an extra Mg atom in hydrogenated amorphous carbon (a-C:H) with 36% H (Fermi level at mid-gap) was studied in DFT (r2SCAN) (remark: not checked against measurements; the glass is a bond-switching model; no lower charge was tried), where its minimum-energy charge state q equals 0.00 e.

Within optB88-vdW//rev-vdW-DF2, the reaction Ir(Me-amd)(CO)2* → Ir(CO)2* + Me-amd* on Ir(111) precovered with 11.2 Al per nm² (1.61 nm² cell, Me-amd: N,N'-dimethylacetamidinate) (remark: the same calculation in rev-vdW-DF2 missed its lab check on clean surfaces' barriers; the surface itself rearranges; the search may have missed a lower arrangement of the layer; it binds differently on the clean surface) is found to have a coverage-induced shift of the transition-state energy from its clean-surface value, both relative to the gas phase of -1.03 eV.